Simulation summary

Bi<sub>3</sub>Se<sub>4</sub> [R-3m]; r2SCAN+D3(BJ); mean density of states in a window of roughly ±0.4 eV centred on E<sub>F</sub> 0.355 states/eV per atom
Ba<sub>2</sub>CaAu [R3m], neutral V<sub>Ba</sub> center (12-fold site), calculated in a cell of 28 atoms; HISS; mean density of states in a window of roughly ±0.4 eV centred on E<sub>F</sub> 0.928 states/eV per atom
Ti2TaMn3 [P4/mmm], (110) surface, 6.3 Å film; r2SCAN (remark: doubtful); surface formation energy 2.11 J/m^2
L12 CrCo<sub>3</sub>; r2SCAN; lattice constant a 3.515 angstrom; ρ<sub>calc</sub> 8.751 g/cm³; average nearest-neighbor distance 2.485 angstrom; mean interatomic distance between cobalt and its 12 nearest neighbouring atoms 2.485 angstrom